Calculated properties

HF2⁻ attack on a SiF3-OSiH3 cluster representing SiO2 with Si–O bond rupture in aqueous medium, 6 further explicit waters, etchant at 1 mol/L, associative path by ωB97M-V/SMD//B3LYP-D4 (remark: this method missed its lab check) -> Δ‡G at 25 °C (greatest increase from the reactants or any preceding local minimum) 29.4 kJ/mol, log10 of the Eyring rate constant per bond (s⁻¹) at 25 °C and 1 M etchant 7.6, Eyring log(k2/M⁻¹ s⁻¹) per bond at 25 °C and infinite dilution 7.6
2 B_Mg + 2 N_O in 16-formula-unit rock-salt MgO, lowest arrangement found, stress-free, space group Cc, pseudocubic axes a ≤ b ≤ c by DFT-PBEsol (remark: the same calculation in r2SCAN+rVV10 missed its lab check; the rock-salt cell is probably only metastable) -> soft-mode wavenumber along a 353 cm^-1, b-axis soft-mode frequency 399 cm^-1, soft-mode wavenumber along c 176 cm^-1, soft-mode share of the a-axis lattice permittivity 0.10, soft-mode fraction of the ionic dielectric constant along b 0.21, c-axis soft-mode contribution normalized to the c-axis ionic dielectric constant 0.21
amorphous In-Ga-Zn oxide (In:Ga:Zn = 2:3:1), O atom (bonded to 1 In and 2 Ga; 2.88 Å from the defect) at an O vacancy holding two H (charge 0; as two H on metals; the missing O was bonded to 1 In and 2 Ga; nearest metals Ga at 2.0 Å, In at 2.1 Å, Ga at 2.5 Å, In at 3.0 Å and Ga at 3.4 Å) by HSE06 on r²SCAN geometries (remark: such values missed their lab check; a learned potential made the glass) -> ¹⁷O quadrupole coupling C_Q (eQV_zz/h) 4.75 MHz
4H-SiC (P63mc) at a substitutional Be doping level of 7.6×10²⁰/cm³ (1.56% of Si lattice sites), periodic array of neutral dopants, site beside 4 C (hexagonal), at the undoped r2SCAN lattice, a competing form, moved to the site beside 4 C (quasi-cubic), site symmetry 3m by DFT-r2SCAN (remark: not checked against measurements) -> energy above the most stable configuration (3m site symmetry) 0.06 eV, mean bond distance between the beryllium atom and its first neighbours 1.909 Å, smallest first-neighbour distance around beryllium 1.835 Å, length of the longest bond between beryllium and its nearest neighbours 1.934 Å, Be off-centering distance 0.06 Å
the gas-phase dissociative electron attachment e⁻ + V(tBu)Cl3 → V(tBu)Cl2⁻ (rearranged) + Cl by ωB97M-V//ωB97X-D3(BJ) (remark: not checked against measurements) -> thermochemical threshold at 0 K 1.25 eV
CoH(PF3)4* + H* → Co(PF3)4* + H2* step on the (100) surface of CoSi, Co/Si-terminated and precovered with 10.2 H per nm², 1.56 nm² cell by harmonic transition-state theory on RPBE//rev-vdW-DF2 (remark: may be too fast, as any rise to the separated fragments isn't counted) -> common logarithm of the rate constant of the forward reaction in s⁻¹ per site, at 200 °C and unit coverages 4.5, common logarithm of the rate constant of the forward reaction in s⁻¹ per site, at 300 °C and unit coverages 5.9, common logarithm of the rate constant of the forward reaction in s⁻¹ per site, at 400 °C and unit coverages 6.9
α-Al2O3, Si-on-Al substitution (SiAl), net spin 0 μB at charge +1 and 1 μB at charge 0 by DD-r²SCAN (remark: one charge is never the lowest (negative U); from an extrapolated curve; such barriers missed their lab check, and real ones can be far lower) -> height of the crossing point above the initial-state minimum in the configuration coordinate diagram, electron capture at q = +1 0.26 eV, Marcus barrier height for electron trapping at the defect with charge +1 0.21 eV
B1 MgO, vacancy-Sc pair (VMg–ScMg), charge 0, spin 1/2, about Cs symmetry, nucleus: O with 6 Mg at 2.08 to 2.15 Å, 2.94 Å from the atom with the most spin by DFT-HSE06 (remark: HSE06, which gave the structure, may spread the hole too far) -> ¹⁷O A_iso -1.73 MHz, axial component of the ¹⁷O hyperfine tensor, (A∥ − A_iso)/2 -4.36 MHz, ¹⁷O CQ -0.64 MHz, asymmetry parameter of the electric-field-gradient (EFG) tensor 0.63, net unpaired spin inside the atomic Voronoi polyhedron 0.023 electrons, p-orbital spin population in the atom's PAW sphere 0.021 electrons
CoSi2(111) without adsorbates, its outer trilayer consisting of one Co plane between two Si planes, C atom (bonded to 3 H and N; one of 8 alike) of intact adsorbed Zr(NMe2)4, coverage 0.91 per nm² by r²SCAN ΔSCF on r²SCAN+rVV10 geometries (remark: not checked against measurements) -> core-level C 1s binding-energy shift (relative to C bonded to 3 H and N in gaseous Zr(NMe2)4, a mean over 8 such atoms, after adding the adsorbate-free surface's work function) -0.18 eV, initial-state part of the C 1s shift (relative to C bonded to 3 H and N in gaseous Zr(NMe2)4, a mean over 8 such atoms, after adding the adsorbate-free surface's work function) 1.89 eV, final-state (screening) part of the C 1s shift (relative to C bonded to 3 H and N in gaseous Zr(NMe2)4, a mean over 8 such atoms, after adding the adsorbate-free surface's work function) -2.07 eV
Pb-alloyed BaTiO3 perovskite with 4 Pb on the Ba sublattice per 8 formula units, one quasi-random cell, stress-free, space group P42mc, pseudocubic axes a ≤ b ≤ c by PBEsol on r²SCAN+rVV10 geometries (remark: not checked against measurements) -> average titanium Born charge along a 6.54 e, mean Ti BEC along b 6.54 e, avg. Ti Born effective charge (BEC, cc component) 5.25 e, average oxygen Born charge along a -3.25 e, mean O BEC along b -3.25 e, avg. O Born effective charge (BEC, cc component) -2.83 e
third intermediate in the aqueous cleavage of the Si-Si bond of SiF3-SiH3 (a cluster model of silicon) by NH2O⁻, 3 further explicit waters, etchant at 1 mol/L, associative path; at this point: adduct by ωB97M-V/SMD//B3LYP-D4 -> Wiberg bond index of the Si–Si bond to the leaving group 0.88, net atomic charge of the silicon centre from intrinsic atomic orbitals 1.64 e, leaving-silicon IAO charge 0.26 e, Wiberg bond index of the newly formed Si–O bond 0.74
polar orthorhombic (Pca21) Hf0.5Zr0.5O2 with La on 3.12% of the cation sites and P on 3.12% of the cation sites, stress-free, one quasi-random Hf15Zr15LaPO64 cell, uniform polarization reversal with oxygen crossing the cation planes, through Pbcm by HSE06 on r²SCAN+rVV10 geometries -> computed band-gap energy (at the transition state) 5.36 eV
amorphous In-Ga-Zn oxide (In:Ga:Zn = 1:1:2), O atom (bonded to 4 Zn; 2.79 Å from the defect) at an O vacancy with one H 3.1 Å away (charge -1; as H on metal; the missing O was bonded to 1 In, 1 Ga and 2 Zn; the metals nearest to the vacant site are In at 1.7 Å, In at 2.1 Å, Zn at 2.2 Å, Ga at 2.7 Å and Zn at 3.2 Å) by DFT-r2SCAN (remark: such values missed their lab check; a learned potential made the glass; metals trap two of the electrons, and in HSE06 such forms are almost never as stable as charge +1; includes a lasting rearrangement of the glass) -> ¹⁷O quadrupole coupling C_Q (eQV_zz/h) -1.35 MHz, EFG tensor asymmetry 0.31
adsorbed Rh(C2H4)2(acac) on rhodium (111) carrying 7.6 O adatoms/nm², 1.57 nm² cell, acac: acetylacetonate by rev-vdW-DF2 (remark: the layer has a lower arrangement that the search missed) -> total net Bader charge summed over the adsorbate atoms 0.58 e, adsorbate-induced work function change -1.26 eV, maximum harmonic vibrational wavenumber of the adsorbate 3131 cm^-1
O vacancy close to the o-HfO2(100)/a-Al2O3 heterointerface, 5.1 Å into the amorphous Al2O3 from interface 2, at a site bonded to 3 Al, Fermi level at the VBM of orthorhombic HfO2, against O2 molecules by DFT-HSE06 (remark: one site in one model; a lower structure may be missing; not checked against measurements) -> formation energy of the defect with charge q = +2 -0.25 eV
amorphous Ga-Zn oxide (Ga:Zn = 1:1), nearest metal to an H on metal at an O vacancy holding one H (charge +1) by DFT-r2SCAN (remark: such values missed their lab check; a learned potential made the glass; some sites include a lasting rearrangement of the glass) -> ⁶⁷Zn nuclear quadrupole coupling constant C_Q (mean absolute value, 10 sites with Zn in that position) 21.8 MHz, lower end of the range of ⁶⁷Zn C_Q magnitudes across 10 sites occupied by zinc 8.1 MHz, maximum magnitude of the ⁶⁷Zn quadrupolar coupling constant C_Q over 10 sites where that atom is Zn 50.3 MHz, site-to-site variation in the absolute ⁶⁷Zn quadrupole coupling constant C_Q (1σ, 10 zinc sites) 11.3 MHz
α-cristobalite SiO2(101) surface with 4.9 single silanol groups/nm², reaction Ta-O-H* + GaMe3 → Ta-O-GaMe2* + CH4 (next cycle's ligand exchange; following O-H* + TaCl5 → O-TaCl4* + HCl and then O-TaCl4* + H2O → O-TaCl3(OH)* + HCl and then O-TaCl3(OH)* + H2O → O-TaCl2(OH)2* + HCl and then O-TaCl2(OH)2* + H2O → O-TaCl(OH)3* + HCl and then O-TaCl(OH)3* + H2O → O-Ta(OH)4* + HCl; the grafted Ta is bonded to one O and one OH of the surface), 1.63 nm² cell by r²SCAN+rVV10 (remark: not checked against measurements) -> adsorption energy prior to reaction (negative values indicate binding) -1.05 eV, ΔE_rxn (separated reactants → separated products, best site found) -1.95 eV
amorphous In-Ga oxide (In:Ga = 3:1), O atom (neighbours Ga at 1.91 Å (which has 5 O), In at 2.07 Å (5 O), In at 2.17 Å (5 O); 2.17 Å from the defect) at an O vacancy (charge 0; the missing O was bonded to 3 In and 1 Ga; nearest metals In at 1.8 Å, In at 2.0 Å, Ga at 2.1 Å, In at 2.7 Å and Ga at 3.7 Å), 1 eV broadening, energy scale calibrated to ZnO's measured peak by LAK with a full core hole on r²SCAN geometries (remark: such values missed their lab check; a learned potential made the glass; it may ionize in a larger cell) -> O K-edge XANES onset energy at σ = 0.25 Mb 530.80 eV, O K-edge XAS centroid (528–548 eV) 538.11 eV, position of the 1st of 3 absorption peaks at the O K edge 533.2 eV, photon energy of O K-edge absorption peak 2 of 3 536.3 eV, oxygen K-edge NEXAFS peak position (3rd peak out of 3) 538.8 eV
4H-SiC, H-Ga pair (H_i–Ga_Si), 4H polytype, charge -1, spin 1/2, on the quasi-cubic site of Si, about Cs symmetry, nucleus: Si with 4 C at 1.85 to 1.90 Å, 3.9 Å from the atom with the most spin, mean of 2 alike by DD-PBE0 on HSE06 geometries (remark: this charge is never the stable one; the isotropic part lacks core polarization) -> Si-29 contact hyperfine constant -32.5 MHz, anisotropic HF interaction constant b for ²⁹Si (defined by A∥ = a + 2b) -4.02 MHz
gaseous Co(vtms)(CO), name: carbonyl(vinyltrimethylsilane)cobalt by ωB97M-V//ωB97X-D3(BJ) (remark: not checked against measurements; a ground state's spin is unsure) -> electron affinity E(optimized neutral) − E(optimized anion) 0.70 eV
rutile TiO2 with 1 Sc for Ti and 1 V for Ti in 16 formula units, lowest arrangement found, stress-free, space group Cm, the ideal rutile cell's axes a ≤ b by r²SCAN+rVV10 (remark: not checked against measurements; undoped rutile TiO2 comes out much too soft; includes local shifts around the defects) -> mean Ti polar displacement along the a axis 0.008 Å, mean polar displacement Δ_Ti along b 0.008 Å, polar displacement parallel to c averaged over titanium sites 0.018 Å
HfO2 (Pca21), F on O's site next to Sc on Hf's site, charge -1, spin 1/2, on the O site with 3 Hf at a mean 2.10 Å, about C1 symmetry, nucleus: Hf with 6 O at 2.06 to 2.34 Å and 1 F at 2.32 Å, with the most spin by DD-PBE0 on HSE06 geometries (remark: hardly checked against measurements for such a metal; this charge is never the stable one; the electron may be partly the host's own; the orbital term is left out, and may be large; the isotropic part lacks core polarization) -> Hf-177 isotropic HFCC 5.22 MHz, ¹⁷⁷Hf dipolar HFC A_dip (A∥ = A_iso + 2A_dip) 6.19 MHz
clean hexagonal La2O3(0001), ordered monolayer of the amine C10H6F17N (R-NH2 → RNH2*, R = 1H,1H,2H,2H-perfluorodecyl), 3.74 molecules per nm², 2 per cell by rev-vdW-DF2 (remark: this kind of calculation missed its lab check; such tilts were far too large) -> average chain tilt angle with respect to the surface normal 27 degrees
Li-doped polar orthorhombic Hf0.5Zr0.5O2 (Pca2₁) with Li on 6.25% of cation sites and charge-compensating vacancies on 4.69% of O sites, stress-free, one quasi-random Hf15Zr15Li2O61 cell by DFT-r2SCAN (remark: not checked against measurements; the polar phase is strongly distorted) -> cell parameter a 5.225 Å, cell length b 5.061 Å, unit-cell parameter c 5.104 Å